DD-PBE0 on HSE06 geometries predicts that a complex of an O interstitial and W incorporated on the Hf sublattice in monoclinic hafnium oxide (P2_1/c, monoclinic) (charge -1, spin 1/2, about C1 symmetry, nucleus: Hf with 7 O at 2.03 to 2.32 Å, 3.4 Å from the atom with the most spin, mean of 2 alike) has a net spin on the atom (in its Voronoi cell) of 0.002 electrons.